DFT results

According to DFT (PBEsol), the Cu2P (111) surface (No. 225) (12.5-Å-thick slab) has an E_surf of 0.83 J m-2.